DFT results

- gaseous MoHCl⁺, sextet, rearranged, cation of: chlorohydridomolybdenum: ωB97X-D3(BJ) harmonic wavenumber (mode 1 of 3 in ascending order) 209 cm-1, harmonic wavenumber (mode 2 of 3 in ascending order) 490 cm-1, harmonic wavenumber (mode 3 of 3 in ascending order) 2929 cm-1
- polar o-phase (Pca21) Hf$_{0.5}$Zr$_{0.5}$O$_2$ (111) layer between two grounded Rh (111) contacts, single-domain ordered-alloy film of 6 cation layers, abrupt interfaces, fcc-Rh coherently strained to the film, cubic fluorite as the polarization reference: HSE06 band edges on the r2SCAN+rVV10 line-up (remark: this method missed its lab check) electron barrier (interface that the polarization points away from) 2.48 eV, electron barrier (interface that the polarization points toward) 2.58 eV, hole barrier (interface that the polarization points away from) 3.27 eV, hole barrier (interface that the polarization points toward) 3.17 eV
- reaction Ni(CH3N(CH3)CH2C(CH3)O)(dmap)* → Ni(dmap)* + CH3N(CH3)CH2C(CH3)O* on Ni/Si-terminated NiSi(111), dmap: 1-dimethylamino-2-propoxide: harmonic transition-state theory on optB88-vdW//rev-vdW-DF2 (remark: the same calculation in rev-vdW-DF2 missed its lab check on barriers; the saddle has no imaginary mode on a rigid slab; the surface itself rearranges; further bonds break past the saddle) log10 of the forward rate constant in s⁻¹ (200 °C) 9.8, log10 of the forward rate constant in s⁻¹ (300 °C) 10.5, log10 of the forward rate constant in s⁻¹ (400 °C) 11.0, log10 of the backward rate constant in s⁻¹ (300 °C, per site at unit coverages) -4.6
- pseudomorphic Pd/Rh(111): RPBE (remark: the same calculation in r2SCAN+rVV10 missed its lab check on wetting) binding energy per atom of the first monolayer against free atoms (positive if bound) 3.33 eV, energy per atom to bury the first monolayer under the substrate's top layer 0.46 eV
- In-Ga-Zn oxide (amorphous, 1:3:6 metal atomic ratio), Ga atom (bonded to 4 O; 3.15 Å from the defect) at an O vacancy holding one H (charge +1; as H on metal; the missing O was bonded to 1 In and 2 Zn; nearest metals Zn at 1.9 Å, In at 2.1 Å, Zn at 2.4 Å, Zn at 3.0 Å and Zn at 3.0 Å): HSE06 on r2SCAN geometries (remark: such values missed their lab check; a learned potential made the glass) quadrupole coupling C_Q of ⁷¹Ga 11.2 MHz
- an isolated pair of neutral Xe and Ba atoms, lowest electronic state found, classical scattering by the repulsive part of the potential, by centre-of-mass energy: scalar-relativistic Hartree-Fock (remark: not checked against measurements) momentum-transfer cross section (at 100 eV) 7.31 Å², momentum-transfer cross section (at 300 eV) 4.29 Å², momentum-transfer cross section (at 1000 eV) 2.25 Å², momentum-transfer cross section (at 3000 eV) 1.17 Å²
- clean ruthenium (0001) surface, reaction Ru(PhEt)(Et-chd) → Ru(PhEt)* + Et-chd* (Ru(PhEt)(Et-chd) = (1-ethyl-1,4-cyclohexadiene)(ethylbenzene)ruthenium), A = 1.01 nm² per cell: r2SCAN+rVV10 (remark: this method missed its lab check on barriers; a higher saddle may lie on the way) transition-state energy (relative to the separated reactants) -2.11 eV
- alpha-Al$_2$O$_3$ (R$\bar{3}$c), Rh-for-Al substitution, overall spin moment 2 μB when the defect charge is -2, 1 μB when it is -3: r²SCAN (remark: one charge is never the lowest (negative U); such values missed their lab check) relaxation energy (charge -2, from the geometry of charge -3) 2.84 eV
- single gas-phase pair of neutral Si and P atoms, lowest state found, referenced to the free atoms: scalar-relativistic CCSD(T) (remark: not checked against measurements) interaction energy (0.9 Å apart) 83.71 eV, interaction energy (1 Å apart) 56.84 eV, interaction energy (1.1 Å apart) 38.23 eV, interaction energy (1.2 Å apart) 24.66 eV, interaction energy (1.3 Å apart) 14.77 eV, interaction energy (1.4 Å apart) 7.810 eV
- single gas-phase pair of neutral Li and Pt atoms, lowest state found, referenced to the free atoms: scalar-relativistic r2SCAN (remark: not checked against measurements; lacks spin-orbit coupling, which matters here) interaction energy (1.3 Å apart) 5.344 eV, interaction energy (1.4 Å apart) 2.766 eV, interaction energy (1.5 Å apart) 1.093 eV, interaction energy (1.6 Å apart) -0.081 eV, interaction energy (1.8 Å apart) -1.948 eV
- gas-phase dissociation W(iPr)F5⁻ → W(iPr)F4 + F⁻: ωB97M-V//ωB97X-D3(BJ) (remark: not checked against measurements) dissociation energy at 0 K 3.73 eV
- aqueous [MoF4(OH)2]²⁻, octahedral, triplet: ωB97M-V/SMD//B3LYP-D4 with 12 explicit outer waters total intrinsic atomic orbital charge on the outer waters -0.38 e
- clean (110) surface of RuAl, surface Ru atom (bonded to H, 6 Al and 4 Ru, and to C of the adsorbate; 0.1 Å above the adsorbate-free surface's top heavy atom) beside reacted SiMe3F (split into C2H6FSi (on Ru) and CH3 (on Ru)), coverage 1.00 × 10¹⁴ cm⁻²: r2SCAN on r2SCAN+rVV10 geometries (remark: other products may be lower) Bader charge of Ru (ground state) -1.64 e, Bader charge of Ru (with the core hole, counting its charge) -1.50 e
- substitutional H on the Se site in freestanding 1T-ZrSe$_2$ monolayer: r2SCAN+rVV10 (remark: depends on the cell's size; not checked against measurements) formation energy when neutral (from H2 gas and solid Se) 2.18 eV
- RhBe (Pm$\bar{3}$m): PBEsol + Boltzmann transport (remark: the same calculation in r2SCAN missed its lab check) electron mean free path at 295 K, as ρλ over the phonon-limited resistivity 8.80 nm, current-weighted electron mean free path at 295 K 9.55 nm
- 5-layer stack of BN in Ab Ba Cb Ba Ab stacking, site order: bottom to top, uppercase = anion: rev-vdW-DF2 (remark: not checked against measurements) mean electrostatic potential at layer 2's atoms minus layer 1's (from the bottom) 24.2 mV, mean electrostatic potential at layer 3's atoms minus layer 2's (from the bottom) -132.9 mV, mean electrostatic potential at layer 4's atoms minus layer 3's (from the bottom) 132.9 mV, mean electrostatic potential at layer 5's atoms minus layer 4's (from the bottom) -24.2 mV
- polar Pca2₁ Hf$_{0.5}$Zr$_{0.5}$O$_2$ containing Ba on 3.12% of cation sites together with compensating O-site vacancies on 1.56% of O sites, (001) growth plane, +1% biaxial strain, disorder represented by a single quasi-random Zr$_{16}$Hf$_{15}$BaO$_{63}$ supercell: LDA (remark: not checked against measurements) lattice constant a 5.269 Å, lattice constant b 5.049 Å, lattice constant c 5.007 Å
- monoclinic ZrO2 (P21/c), vacancy of O next to a vacancy of O, charge -1, spin 1/2, on the O site with 4 Zr at a mean 2.21 Å and the O site with 4 Zr at a mean 2.21 Å, about Ci symmetry, nucleus: Zr with 7 O at 2.03 to 2.29 Å, 3.93 Å from the atom with the most spin, mean of 2 alike: DD-PBE0 on HSE06 geometries (remark: not checked against measurements) quadrupole coupling eQVzz/h of ⁹¹Zr -24.6 MHz
- Na + Na system (two neutral atoms in free space), lowest state found, referenced to the free atoms: scalar-relativistic r2SCAN (remark: not checked against measurements) interaction energy (0.1 Å apart) 9154.0 eV, interaction energy (0.125 Å apart) 6429.3 eV, interaction energy (0.15 Å apart) 4756.4 eV, interaction energy (0.2 Å apart) 2873.6 eV, interaction energy (0.25 Å apart) 1855.0 eV, interaction energy (0.3 Å apart) 1234.6 eV
- adsorbate-free W(110), C atom (in C3H7Si; bonded to 3 H and C) of reacted Si(nPr)Cl3 (split into C3H7Si (on W) and 3 × Cl (on W)), coverage 0.88 × 10¹⁴ cm⁻²: PBEsol ΔSCF on r2SCAN+rVV10 geometries (remark: not checked against measurements; other products may be lower; a charge-transfer final state, so the main line may lie higher) core-level C 1s binding-energy shift (relative to C bonded to 3 H and C in gaseous Si(nPr)Cl3, after adding the adsorbate-free surface's work function) -1.39 eV
- Zn (P6$_3$/mmc), (10$\bar{1}$1) CTB, laterally displaced from the ideal structure: PBEsol on r2SCAN geometries (remark: not checked against measurements) fault energy 218 mJ/m²
- Si(110):H (one H per top Si atom) after 4.8 nm⁻² of the H is displaced by F, removal of one surface atom as SiF(g), surface area of 1.25 nm² per cell: rev-vdW-DF2//r2SCAN+rVV10 (remark: not checked against measurements; an upper bound) removal energy (at the easiest site found, with any ligands taken from the surface) 5.10 eV
- Lu$_2$Au$_2$In (P4/mbm), at the r2SCAN equilibrium geometry: HSE06 + Boltzmann transport with a constant mean free path (remark: not checked against measurements) transverse orbital magnetoresistance Δρ/ρ (averaged over three axes, with field times mean free path at 100 T nm) 3.0 %, transverse orbital magnetoresistance Δρ/ρ (averaged over three axes, with field times mean free path at 1000 T nm) 61 %, longitudinal orbital magnetoresistance Δρ/ρ (averaged over three axes, with field times mean free path at 100 T nm) 2.2 %, longitudinal orbital magnetoresistance Δρ/ρ (averaged over three axes, with field times mean free path at 1000 T nm) 29 %
- gas-phase reaction CH2CHCHCCCH2 → CH2CHCCCCH + H2: transition-state theory on PBE0-D3(BJ) with Lindemann falloff (remark: the same calculation in ωB97M-V missed its lab check on main-group rates) log10 of the rate constant in s⁻¹ (300 °C, in 100 Pa of N2) -18.5